gaseous Co(tBu-dad)2⁺, triplet, cation of: bis(1,4-di-tert-butyl-1,4-diazabutadiene)cobalt by r2SCAN-D4//ωB97X-D3(BJ) -> quintet-state electronic energy with respect to the triplet state 0.48 eV